PBEsol predicts that delta-WN (P-6m2) (-2.25% biaxial strain in the (0001) plane) has a density of states N(E) averaged over approximately E_F ± 0.2 eV of 0.494 states/eV per atom, a mean carrier speed at the Fermi energy of 7.438 10⁵ m/s, an E(ε) − E(0) of 21.55 meV per atom and a half-trace of the in-plane stress tensor (compression negative) of -16.57 GPa.
PBE gives VWS₂Se₂ (P6̄m2) (on the lattice of WMoS2Se2) a density of states N(E) averaged over approximately E_F ± 0.2 eV of 0.175 states/eV per atom, a spin polarization near E_F of -9.18 % and a largest single-site spin moment (m_max) of 1.172 μB.
LDA gives MnGeO₂ (P4mm) a density of states N(E) averaged over approximately E_F ± 0.2 eV of 0.342 states/eV per atom, a mean carrier speed at the Fermi energy of 3.491 10⁵ m/s, a spin polarization near E_F of -11.15 % and a largest single-site spin moment (m_max) of 3.466 μB.
PBEsol predicts that TiC₂ (P6/mmm) has a density of states N(E) averaged over approximately E_F ± 0.2 eV of 0.333 states/eV per atom and a mean carrier speed at the Fermi energy of 4.924 10⁵ m/s.
PBEsol gives ZrHfSiGe (Pm) (+2% biaxial strain in the (001) plane, other dimensions held) a density of states N(E) averaged over approximately E_F ± 0.2 eV of 0.311 states/eV per atom, an E(ε) − E(0) of 13.83 meV per atom and a half-trace of the in-plane stress tensor (compression negative) of 6.301 GPa.
LDA predicts that TiNbAl6 (C2/m) has a density of states N(E) averaged over approximately E_F ± 0.2 eV of 0.325 states/eV per atom.
PBE predicts that WTaS₈ (P422) has a density of states N(E) averaged over approximately E_F ± 0.2 eV of 0.269 states/eV per atom, a Voigt–Reuss–Hill shear modulus of 41.16 GPa, a polycrystalline Young's modulus (Hill) of 103.6 GPa, an elastic constant C11 of 128.0 GPa, an elastic constant C12 of 65.37 GPa and an elastic constant C13 of 18.60 GPa.
PBEsol gives AlAuNi₂Sb₂ (R3m) a density of states N(E) averaged over approximately E_F ± 0.2 eV of 0.403 states/eV per atom.
PBE predicts that NbMnAs₂ (P3̄m1) (on the lattice of MnNbSb2) has a density of states N(E) averaged over approximately E_F ± 0.2 eV of 0.439 states/eV per atom, a mean carrier speed at the Fermi energy of 3.229 10⁵ m/s, a spin polarization near E_F of -11.04 % and a largest single-site spin moment (m_max) of 3.834 μB.
r2SCAN gives TaW3Ag (Cm) (at 2.5 GPa) a density of states N(E) averaged over approximately E_F ± 0.2 eV of 0.610 states/eV per atom.
r2SCAN predicts that TaZrSe2 (P-6m2) has a density of states N(E) averaged over approximately E_F ± 0.2 eV of 1.021 states/eV per atom and a mean carrier speed at the Fermi energy of 2.556 10⁵ m/s.
r²SCAN+D3(BJ) predicts that NbVCSi (R3m) has a density of states N(E) averaged over approximately E_F ± 0.2 eV of 0.902 states/eV per atom and a mean carrier speed at the Fermi energy of 3.527 10⁵ m/s.
PBE predicts that Ni₃Sb (Pm3̄m) has a density of states N(E) averaged over approximately E_F ± 0.2 eV of 0.913 states/eV per atom, a mean carrier speed at the Fermi energy of 2.593 10⁵ m/s, a Voigt–Reuss–Hill shear modulus of 62.10 GPa, a polycrystalline Young's modulus (Hill) of 165.6 GPa, an elastic constant C11 of 240.6 GPa and an elastic constant C12 of 128.0 GPa.
WC gives NiPdGeSi (Pmm2) a density of states N(E) averaged over approximately E_F ± 0.2 eV of 0.312 states/eV per atom and a mean carrier speed at the Fermi energy of 6.113 10⁵ m/s.
PBEsol predicts that Ti₄HfN₅ (I4/m) has a density of states N(E) averaged over approximately E_F ± 0.2 eV of 0.432 states/eV per atom.
AM05+SOC predicts that LuTaPtZn (P4mm) has a density of states N(E) averaged over approximately E_F ± 0.2 eV of 0.708 states/eV per atom and a mean carrier speed at the Fermi energy of 3.548 10⁵ m/s.
rev-vdW-DF2 predicts that CuCdH₂F₂ (Cmmm) has a density of states N(E) averaged over approximately E_F ± 0.2 eV of 0.248 states/eV per atom.
PBE gives NiAuB (Pmn2₁) a density of states N(E) averaged over approximately E_F ± 0.2 eV of 0.192 states/eV per atom.
revPBE gives SnAsGe2 (Pmm2) a density of states N(E) averaged over approximately E_F ± 0.2 eV of 0.392 states/eV per atom and a mean carrier speed at the Fermi energy of 9.565 10⁵ m/s.
WC gives CaCu3Zn2 (Cmmm) a density of states N(E) averaged over approximately E_F ± 0.2 eV of 0.433 states/eV per atom.
PBE predicts that AlCsSTe (Pmm2) has a density of states N(E) averaged over approximately E_F ± 0.2 eV of 0.084 states/eV per atom.
optB88-vdW gives HfTaNb2N4 (P2/m) a density of states N(E) averaged over approximately E_F ± 0.2 eV of 0.384 states/eV per atom.
LDA gives Ti₂CS₂ (I4/mmm) (on the lattice of Hf2CS2) a density of states N(E) averaged over approximately E_F ± 0.2 eV of 0.509 states/eV per atom.
revPBE predicts that B2 RuAl (Pm-3m) has a density of states N(E) averaged over approximately E_F ± 0.2 eV of 0.836 states/eV per atom and a mean carrier speed at the Fermi energy of 5.302 10⁵ m/s.
PBEsol predicts that NbTa₄N₅ (P6̄m2) has a density of states N(E) averaged over approximately E_F ± 0.2 eV of 0.040 states/eV per atom.
WC gives VS2 (P-3m1) a density of states N(E) averaged over approximately E_F ± 0.2 eV of 0.678 states/eV per atom and a mean carrier speed at the Fermi energy of 3.462 10⁵ m/s.
revPBE predicts that RhMo₂ (Fm3̄m) has a density of states N(E) averaged over approximately E_F ± 0.2 eV of 1.183 states/eV per atom and a mean carrier speed at the Fermi energy of 3.556 10⁵ m/s.
PBE+D3(BJ) predicts that SbNbTe₄ (P6̄m2) has a density of states N(E) averaged over approximately E_F ± 0.2 eV of 0.886 states/eV per atom.
r²SCAN+rVV10 gives AuAgGa6 (R-3m) a density of states N(E) averaged over approximately E_F ± 0.2 eV of 0.333 states/eV per atom.
optB88-vdW gives SnTaS₂Se₂ (P3m1) (-2.4% biaxial strain in the (0001) plane) a density of states N(E) averaged over approximately E_F ± 0.2 eV of 0.346 states/eV per atom and a half-trace of the in-plane stress tensor (compression negative) of -4.006 GPa.
PBE gives Sn₂Cu₃Co₃ (R3̄m) a density of states N(E) averaged over approximately E_F ± 0.2 eV of 1.008 states/eV per atom, a spin polarization near E_F of -60.64 % and a largest single-site spin moment (m_max) of 1.627 μB.
LDA gives V₈CN (P4/mmm) (at 6 GPa) a density of states N(E) averaged over approximately E_F ± 0.2 eV of 1.179 states/eV per atom.